DFT results

1. monoclinic Nb2 O5 [P2_1/m, No. 11]: CHGNet 0.3.0+D3(BJ) (machine-learned potential) (remark: without LO-TO splitting) top zone-centre optical mode 916 cm-1 [expt.: Nb2 O5 (H, P2/m): highest zone-centre phonon = 995 cm⁻¹ (298 K)]